r2SCAN predicts that CaNiZn11 (C2/m, #12) has a states at the Fermi level of 0.36 per eV per atom. r2SCAN predicts that Cu7AgAu4 (C2/m) has a states at the Fermi level of 0.26 per eV per atom. r2SCAN predicts that SrYNi2As2 (P-3m1, #164) has a states at the Fermi level of 0.28 per eV per atom. r2SCAN predicts that CeAsOSe2 (P2_1/m, #11) has a states at the Fermi level of 0.67 per eV per atom. r2SCAN gives SrLaZn4 (Imm2, #44) a states at the Fermi level of 0.83 per eV per atom. r2SCAN gives Pd5AgP2 (Immm, #71) a states at the Fermi level of 0.39 per eV per atom. r2SCAN+rVV10 gives Ba3Ir (P6_3/mcm, #193) a states at the Fermi level of 0.69 per eV per atom. r2SCAN predicts that PrCoC2 (Cc, #9) has a states at the Fermi level of 0.16 per eV per atom. r2SCAN gives ZrNi5Zn7 (Imm2, #44) a states at the Fermi level of 0.54 per eV per atom. r2SCAN predicts that V2Pd4Pt3 (C2/m, #12) has a states at the Fermi level of 0.82 per eV per atom. r2SCAN predicts that Ni2As (Cmc2_1, #36) has a states at the Fermi level of 0.34 per eV per atom. r2SCAN gives SrSc4O6 (Cmcm) a states at the Fermi level of 0.33 per eV per atom. r2SCAN gives La2Zn3Sn3 (Pmmm, #47) a states at the Fermi level of 0.44 per eV per atom. r2SCAN predicts that Ba3Ir2Ga4 (C2/m, #12) has a states at the Fermi level of 0.60 per eV per atom. r2SCAN gives Au3BiSb (P-1) a states at the Fermi level of 0.37 per eV per atom. r2SCAN gives Ti6FeSb2 (P-62m, #189) a states at the Fermi level of 0.84 per eV per atom. r2SCAN+rVV10 gives Zr4SnSe8 (R-3m, #166) a states at the Fermi level of 0.39 per eV per atom. r2SCAN+rVV10 gives La5ZnSe4 (I4/mmm, #139) a states at the Fermi level of 0.61 per eV per atom. r2SCAN gives Y3Os4Si12 (Cmce, #64) a states at the Fermi level of 0.20 per eV per atom. r2SCAN predicts that Ti6CuZn5 (Cmmm) has a states at the Fermi level of 0.29 per eV per atom. r2SCAN gives Ce2AmO6 (P-3m1, #164) a states at the Fermi level of 0.25 per eV per atom. r2SCAN gives LaMgAl4 (P6/mmm, #191) a states at the Fermi level of 0.39 per eV per atom. r2SCAN gives Ca2CuIrN2 (Pmmm) a states at the Fermi level of 0.22 per eV per atom. r2SCAN+rVV10 predicts that La2YSe3 (Fddd, #70) has a states at the Fermi level of 0.56 per eV per atom.